Calculated properties

PBE predicts that LaIn<sub>3</sub> (#221) (remark: doubtful: the k-mesh, or the interpolation on it, may be too coarse) has a density of states within about 0.2 eV of the Fermi energy of 0.526 states/eV per atom and an average electron speed at the Fermi level of 5.916 10⁵ m/s.
MACE-MPA-0 (machine-learned potential) predicts that Ac2ZnSn (Fm-3m) (-0.5% biaxial strain in the (001) plane) has a lowest optical phonon frequency at Γ (imaginary shown as negative) of 71.20 cm⁻¹.